r2SCAN predicts that orthorhombic EuNiIn4 in #63 has a largest atomic moment of 6.85 μB, a magnetisation of 0.00 T, a size of the spin polarisation at Fermi level of 0.00 % and a lead of parallel spins over the best other order of -15 meV per magnetic atom.
r2SCAN gives tetragonal Hf4CoAg in #123 (remark: the magnetic order is undecided) a net moment of 0.0 μB per atom.